DFT results

[r2SCAN] BaY2Mg3 in P4/mmm: number of 5p electrons per barium atom in filled states = 6.0, mean energy of the filled barium 5p states measured from the Fermi level = -14.17 eV, number of 4d electrons per yttrium atom in filled states = 2.5, mean energy of the filled yttrium 4d states measured from the Fermi level = -1.04 eV
[r2SCAN+rVV10] triclinic C29H29NO8S2 in P1, #1: number of 2p electrons per carbon atom in filled states = 2.8, occupied C 2p band center relative to the valence band maximum = -4.39 eV, number of 1s electrons per hydrogen atom in filled states = 0.7, occupied H 1s band center relative to the valence band maximum = -5.05 eV, number of 2p electrons per oxygen atom in filled states = 4.6, occupied O 2p band center relative to the valence band maximum = -3.57 eV
[r2SCAN] tetragonal Ir1 Pt1 V1 Zn1 in P4mm, #99: number of 3d electrons per vanadium atom in filled states = 3.8, mean energy of the filled vanadium 3d states measured from the Fermi level = -2.53 eV, number of 5d electrons per iridium atom in filled states = 8.1, mean energy of the filled iridium 5d states measured from the Fermi level = -3.37 eV, number of 5d electrons per platinum atom in filled states = 9.1, mean energy of the filled platinum 5d states measured from the Fermi level = -3.90 eV
[r2SCAN] ScMg3Cu8 in P3m1: number of 3d electrons per scandium atom in filled states = 2.1, mean energy of the filled scandium 3d states measured from the Fermi level = -2.14 eV, number of 3d electrons per copper atom in filled states = 9.8, mean energy of the filled copper 3d states measured from the Fermi level = -3.21 eV
[r2SCAN] tetragonal Cu2 La1 O2 Sc1 Se2 in P4mm, #99: number of 5d electrons per lanthanum atom in filled states = 1.3, occupied La 5d band center relative to the valence band maximum = -4.46 eV, number of 4f electrons per lanthanum atom in filled states = 0.2, occupied La 4f band center relative to the valence band maximum = -3.35 eV, number of 3d electrons per copper atom in filled states = 9.8, occupied Cu 3d band center relative to the valence band maximum = -2.17 eV
[r2SCAN] Eu2Mo3O12 in C2/c: number of 2p electrons per oxygen atom in filled states = 4.7, occupied O 2p band center relative to the valence band maximum = -2.13 eV
[r2SCAN] tetragonal Ba8 Bi4 O24 Zr3 in I4/mmm, #139: number of 4d electrons per zirconium atom in filled states = 1.9, occupied Zr 4d band center relative to the valence band maximum = -2.77 eV, number of 2p electrons per oxygen atom in filled states = 5.1, occupied O 2p band center relative to the valence band maximum = -1.55 eV
[r2SCAN+U] monoclinic Au2 Cu1 Mn1 O6 in C2/c, #15: number of 3d electrons per copper atom in filled states = 9.2, occupied Cu 3d band center relative to the valence band maximum = -3.44 eV, number of 3d electrons per manganese atom in filled states = 4.8, occupied Mn 3d band center relative to the valence band maximum = -4.95 eV, number of 5d electrons per gold atom in filled states = 8.8, occupied Au 5d band center relative to the valence band maximum = -4.32 eV